Simulation summary

Li2HF (space group C2/m) / PET-OMAD-S (machine-learned potential) / incompressibility: 51 GPa
stannite Cu2CdSiTe4 / DFT-PBEsol / incompressibility: 56 GPa
Y2PdZnO6 (space group R-3, rhombohedral) / DFT-PBEsol / incompressibility: 118 GPa
Ta3Au (space group P4/mmm, tetragonal) / DFT-PBEsol / incompressibility: 213 GPa
Ta3Nb3CN2 (space group P3m1, trigonal) / DFT-PBEsol / incompressibility: 264 GPa
ordered ZnS0.25Se0.5Te0.25 (space group R3m, rhombohedral) / PET-OMat-S (machine-learned potential) / incompressibility: 54 GPa
WVSiGe3 (space group Cm, monoclinic) / DFT-PBEsol / incompressibility: 178 GPa
V7Ge (space group Pm-3, cubic) / DFT-PBEsol / incompressibility: 198 GPa
CdGa2O4 (space group Imma) / HISS / incompressibility: 202 GPa
Mg2Cd3ZnSe6 (space group C222, orthorhombic) / DFT-PBEsol / incompressibility: 52 GPa
ordered InSe0.5S0.5 (space group R3m, rhombohedral) / PET-OMAD-S (machine-learned potential) / incompressibility: 44 GPa
Sr2ZnO2I2 (space group C2/m) / DFT-PBEsol / incompressibility: 36 GPa
CuHg3Al8 (space group Pm-3m, cubic) / hybrid DFT (HSE06) / incompressibility: 79 GPa
CoNiIn2 (space group P4/mmm, tetragonal) / DFT-PBEsol / incompressibility: 143 GPa
Cu2ZrAs2 (space group P-3m1) / hybrid DFT (HSE06) / incompressibility: 113 GPa
ordered LaAl0.5In0.5O3 (space group P21/c, monoclinic) / DFT-PBEsol / incompressibility: 168 GPa
Zr2TiMo3N6 (space group P312, trigonal) / PET-OMat-S (machine-learned potential) / incompressibility: 282 GPa
InAl2P2Bi (space group I-4m2, tetragonal) / DFT-PBEsol / incompressibility: 63 GPa
ZrIrSi (space group Pnma, orthorhombic) / DFT-PBEsol / incompressibility: 219 GPa
ordered Cs0.25K0.25Rb0.5AgTe (space group I4mm, tetragonal) / MACE-MPA-0 (machine-learned potential) / incompressibility: 18 GPa
Pb2CdS3 (space group P-3m1, trigonal) / DFT-PBEsol / incompressibility: 67 GPa
ScAu2Si2 (space group I4/mmm, tetragonal) / DFT-PBEsol / incompressibility: 132 GPa
Ta2P3 (space group P-6m2, hexagonal) / PET-MAD-S 1.6 (machine-learned potential) / incompressibility: 147 GPa
CaZnSn (space group F-43m, cubic) / DFT-PBEsol / incompressibility: 50 GPa